intermetallic YNi₂Zn (Pmma) by r2SCAN → shortest Ni–Ni bond length 2.44 Å, minimum nickel–zinc bond distance d_min 2.45 Å, minimum yttrium–nickel bond distance d_min 2.70 Å
intermetallic Mg₃TaRh₄ (Pmmm) by r2SCAN → elastic tensor component C44 67.2 GPa, elastic tensor component C55 88.6 GPa, elastic tensor component C66 81.8 GPa
rubidium magnesium cadmium antimonide (RbMgCd₃Sb₃) (Pmm2) by r²SCAN+rVV10 → hull distance 5 meV atom⁻¹, cohesive energy per atom 2.22 eV/atom, density ρ 5.48 g cm⁻³, DFT+SOC formation energy -0.340 eV/atom
MnFe7 (Im-3m) by r2SCAN → Im ε_inter at ħω = 3 eV 15, Im ε_inter at ħω = 5 eV 6.2
intermetallic Ta₃NbW₂ (P4/mmm) by r2SCAN → hyperbolic spectral bandwidth Δ(ħω) 0.00 eV, average interband dielectric loss factor ε″ over the 800–2500 nm band 35
intermetallic TiRu₃Al₂ (P4/mmm) by r2SCAN → heat of formation -0.78 eV/atom
cesium silver gallium iodide (CsAgGa₂I₈) (P3̄) by r²SCAN+rVV10 → mean atoms-in-molecules (AIM) basin volume for Cs 42.0 Å³, mean atoms-in-molecules (AIM) basin volume for Ag 20.9 Å³, mean atoms-in-molecules (AIM) basin volume for Ga 15.5 Å³, mean atoms-in-molecules (AIM) basin volume for I 47.3 Å³
intermetallic Hf₃Nb₂Ga₃ (P6₃/mcm) by r2SCAN → gallium 4p occupation number per atom 2.4, occupied Ga 4p band center relative to the Fermi level -2.26 eV
zirconium antimonide (ZrSb) (P6₃/mmc), 121Sb Mössbauer spectrum by r²SCAN+rVV10 → average isomer shift relative to InSb 1.63 mm/s
intermetallic ZrCo₆Ga₅ (Cmmm) by r2SCAN → volume per atom 12.4 Å^3/atom
intermetallic Sc₂RuIn (P4/mmm) by r2SCAN → ωp 4.33 eV, √⟨v_F²⟩ 6.70 ×10⁵ m/s, bulk resistivity × electron mean free path 18.2 ×10⁻¹⁶ Ω m², smallest intraband plasma frequency 3.71 eV, ħω_p (max) 5.35 eV, resistivity–mean free path product along the best axis 12.4 ×10⁻¹⁶ Ω m²
InGeNbO₆ (P4₂nm) by r2SCAN → bulk-to-shear modulus ratio 2.19, longitudinal elastic wave velocity (vl) 7.55 km/s, transverse sound velocity 4.02 km/s, average elastic wave velocity vm 4.50 km/s, ΘD 597 K, minimum phonon thermal conductivity 1.7 W/(m·K)
Ba₂In₂O₅ (barium indate) (C2/c) by r2SCAN → bulk-to-shear modulus ratio 2.14, longitudinal elastic wave velocity (vl) 5.13 km/s, transverse sound velocity 2.75 km/s, average elastic wave velocity vm 3.07 km/s, ΘD 359 K, minimum phonon thermal conductivity 0.91 W/(m·K)
lithium barium rhenium nitride (LiBa₂ReN₄) (P2₁/m) by r2SCAN → elastic tensor component C44 38.8 GPa, elastic tensor component C55 24.1 GPa, elastic tensor component C66 25.4 GPa, elastic tensor component C15 4.1 GPa, elastic tensor component C25 4.7 GPa, elastic tensor component C35 16.0 GPa
Ba3Zr2S6 (R-3c) by r²SCAN+rVV10 → ρλ product along the least favorable axis 143 ×10⁻¹⁶ Ω m²
barium scandium neptunium oxide (Ba₂ScNpO₆) (Fm3̄m) by r2SCAN → minimum scandium–oxygen bond distance d_min 2.11 Å, minimum neptunium–oxygen bond distance d_min 2.13 Å, minimum barium–oxygen bond distance d_min 3.00 Å
copper magnesium palladium oxide (CuMgPdO₄) (Imma) by r²SCAN+U → Weiss temperature 12 K
C18H14F4N2O2 (P-1) by r²SCAN+rVV10 → carbon 2p occupation number per atom 2.6, C 2p-band center vs. VBM (occupied states) -5.73 eV, hydrogen 1s occupation number per atom 0.7, H 1s-band center vs. VBM (occupied states) -6.44 eV, oxygen 2p occupation number per atom 4.7, O 2p-band center vs. VBM (occupied states) -5.04 eV
MoIn₂TeO₈ (Cmmm) by r2SCAN → elastic tensor component C44 60.9 GPa, elastic tensor component C55 110 GPa, elastic tensor component C66 29.9 GPa
intermetallic Sr₅In₂Al₃Sn (P6̄m2), 119Sn Mössbauer spectrum by r2SCAN → isomeric shift of Sn referred to CaSnO₃ or SnO₂ 1.95 mm/s, QS(Sn) -0.31 mm/s, EFG tensor eigenvalue Vzz for Sn 3.75 ×10²¹ V/m², EFG asymmetry parameter η at the Sn site 0.00
intermetallic YSc₅Ir₆ (Cmmm) by r2SCAN → D(EF) with spin-orbit interaction 0.25 per eV per atom, E_coh with spin-orbit coupling 6.23 eV/atom
yttrium rhodium sulfide (Y₆RhS₄) (Cmcm) by r2SCAN → ρλ product along the least favorable axis 53.3 ×10⁻¹⁶ Ω m², spin polarization of the current -2 %
intermetallic Dy₃Tl₅ (Cmcm) by r2SCAN → D(EF) with spin-orbit interaction 0.47 per eV per atom
cobalt manganese tin oxide (Co₃Mn₃Sn₂O₁₆) (Cm) by HSE06 → maximum absolute site-projected moment within Mn spheres 2.64 μ_B, maximum absolute site-projected moment within Co spheres 0.98 μ_B, maximum absolute site-projected moment within O spheres 0.11 μ_B